Calculated properties

substrate-free (10-10) slab of 4 cation planes cut from hexagonal La2O3 (space group P-3m1), indexed on a 3.9 × 3.9 × 6.1 Å cell, 2×1 cell, with 2 HF taken up on each face per 48 Å² cell by r2SCAN+rVV10 (remark: not checked against measurements) => mean bond distance from surface F to its 2 nearest-neighbor cations 2.38 Å, average Bader charge of 2-fold coordinated surface F -0.81 e, mean bond distance from surface O to its 4 nearest-neighbor cations 2.38 Å, average Bader charge of 4-fold coordinated surface O -1.35 e, mean bond distance from surface O to its 5 nearest-neighbor cations 2.61 Å, average Bader charge of 5-fold coordinated surface O -1.40 e